Calculated properties

| Formula | Symmetry | System | Method | Remark | Result | experimental value |
|---|---|---|---|---|---|---|
| chromium tungsten oxide (CrW2O6) | P4_2/mnm | - | r2SCAN | - | E_f -2.24 eV/atom | - |
| Y3BeBS7 | P6_3 | - | DD-r2SCANH with spin-orbit coupling | - | computed electronic band gap 2.93 eV | - |
| yttrium bismuth scandium oxide (YBi2ScO8) | C2/c | - | HSE06 | - | computed Eg^dir 2.43 eV; computed Eg^SOC 2.45 eV | - |
| InSbO2F4 | P2_1/c | - | HSE06 | - | computed electronic band gap 2.56 eV | - |
| LaPt6 | R-3m | face: (0 0 1) | r2SCAN+rVV10, with faces that a learned potential relaxed and DFT didn't | - | E_f (5 nm NP, from slabs relaxed by MLIP, not DFT) -0.352 eV/atom | - |
| Co3Pt intermetallic | Amm2 | - | r2SCAN | - | largest local moment 2.03 μB; saturation magnetisation μ_0M_s 1.45 T; magnitude of the spin polarisation of the Fermi-level density of states 63 %; ferromagnetic stabilization energy relative to the lowest competing magnetic order 79 meV per magnetic atom | Co3Pt (hexagonal, P63/mmc): saturation magnetisation 1.382 T |
| ordered Sr0.25Ca0.75Se | R-3m | - | r2SCAN+rVV10 | - | E_f -2.34 eV/atom | - |
| ThSiO4 | I4_1/amd | N_O | the study of a defect (r2SCAN, against HSE06's band edges) | - | formation energy of the defect with the Fermi level at mid-gap, under growth conditions that favour it 1.64 eV | - |
| ScPSe | Pnma | - | r2SCAN | - | K0 83 GPa | - |
| CsKAl6O4N4 | I-42d | (001) surface | r2SCAN+rVV10 | may be polar | surface energy γ 0.53 J/m² | - |
| Pd2RhSbTe2(011) | Pnma | - | r2SCAN | - | WF 4.79 eV | - |
| barium calcium molybdenum oxide (Ba15Ca8Mo8O48) | F-43m | - | r2SCAN | - | E_f -2.87 eV/atom | - |
| BaTa26W20As4 | P4/mmm | - | r2SCAN+rVV10 | - | cell volume per atom 17.6 Å3/atom | - |
| manganese cobalt iridium silicide (Mn2Co3IrSi2) | P-4m2 | - | r2SCAN | - | modulus of rigidity (G) 110 GPa; E-modulus 285 GPa | - |
| BiSb4(N2)(N3)11 | P1 | - | r2SCAN+rVV10 | - | cell volume per atom 15.6 Å3/atom | - |
| rubidium hafnium nitride (Rb2Hf6N9) | R-3 | - | r2SCAN | - | signed distance to the hull of all other phases (positive above) 65 meV per atom; density of states at the Fermi level 0.34 per eV per atom | - |